amorphous HfO2 with 6.7 OH/nm², reaction acetone → acetone* (bound by its C and its O), 1.19 nm² supercell by ωB97M-V//r²SCAN+rVV10 (remark: r2SCAN+rVV10 missed its lab check on barriers; one patch of a glass that a learned potential made) → Ea from the adsorbed state 0.52 eV, TS energy relative to separated reactants -0.59 eV
bare TiN(100), reaction Ru(tmm)(CO)3 → Ru(tmm)(CO)2* + CO* (Ru(tmm)(CO)3 = tricarbonyl(trimethylenemethane)ruthenium) at a full inhibitor layer of p-toluidine (bound by toluidine → C7H8N* + ½ H2; 5.6 per nm²), less one molecule per cell,, 1.78 nm² cell by optB88-vdW//r²SCAN+rVV10 (remark: not checked against measurements; from a constrained structure, not a true saddle; its electronic state is in doubt) → Ea from the adsorbed state 5.02 eV
low-cristobalite SiO2(101) carrying 4.9 surface-bound NH2 species per nm², reaction N-H* + MoOCl4 → N-MoOCl3* + HCl, 1.63 nm² supercell by HSE06-D3(BJ)//r²SCAN+rVV10 (remark: r2SCAN+rVV10 missed its lab check on barriers; the slab has a lower form; the surface is metastable, as it has a lower form) → Ea from the adsorbed state 0.74 eV, TS energy relative to separated reactants -0.63 eV